Formula, Symmetry, Theory, Remark, "Energy of mixing ΔE_mix (reference states: Mg₂B and Mg₂C, both in space group P-3m1) [meV atom⁻¹]"
Mg4BC, P3m1, hybrid DFT (HSE06), doubtful: the cell and its end members may not have kept one structure, -163.1